compound, space group, observed, functional, result
Fe2TiO4, Imma, "Fe2TiO4 (phase not stated): ordered moment 4.2 μB (for Fe, 4.2 K)", LDA, Fe spin moment 2.88 μB
rock-salt TiN, Fm-3m, formation enthalpy -336.6 kJ/mol (NaCl type), rVV10, ΔHf -1.77 eV/atom